1. monoclinic Ga$_2$O$_3$, vacancy-calcium pair ($\mathrm{V_{O}}$–$\mathrm{Ca_{Ga}}$), charge state -1, O site with 3 Ga neighbours at 1.84–1.94 Å and Ga site with 6 O neighbours at 1.94–2.07 Å: DFT (r2SCAN) (remark: such values missed their lab check, which had only other elements) Ga 2p ΔBE (initial state, defective minus perfect crystal, 2-atom average at 2.3 Å from the defect center) -0.11 eV, Ga 2p ΔBE (initial state, defective minus perfect crystal, 2-atom average at 3.2 Å from the defect center) -0.48 eV
2. wurtzite GaN [P63mc], Sc on Ga's site next to interstitial H, charge -1: DFT (r2SCAN) (remark: such values missed their lab check, which had only other elements) Ga 2p ΔBE (initial state, defective minus perfect crystal, 2-atom average at 2.3 Å from the defect center) -0.68 eV, Ga 2p ΔBE (initial state, defective minus perfect crystal, 2-atom average at 2.8 Å from the defect center) -0.34 eV, Ga 2p ΔBE (initial state, defective minus perfect crystal, 2-atom average at 3.4 Å from the defect center) -0.41 eV, defect-induced change in the 2p binding energy of one gallium atom 3.5 Å from the center of the defect (initial-state model, relative to the perfect crystal) -0.32 eV
3. CuAu-type In$_{0.5}$Ga$_{0.5}$As, substitutional beryllium on the gallium site, alternating In and Ga (001) planes (real alloy largely random), charge state -1: DFT (r2SCAN) (remark: such values missed their lab check, which had only other elements; one k-point can split like atoms by about 0.3 eV) Ga 2p ΔBE (initial state, defective minus perfect crystal, 4-atom average at 4.1 Å from the defect center) -0.23 eV, In 3d ΔBE (initial state, defective minus perfect crystal, 8-atom average at 4.1 Å from the defect center) -0.24 eV